r2SCAN+rVV10 predicts that Bi$_6$Ba$_4$Se$_{13}$ in P2$_1$/m has an atomic volume of 31 A^3/atom. r2SCAN meta-GGA predicts that double perovskite ReLa$_2$LiO$_6$ has an average net Bader charge per Li atom of 0.91 e, an average net Bader charge per La atom of 2.16 e, an average net Bader charge per Re atom of 2.48 e and an average net Bader charge per O atom of -1.28 e.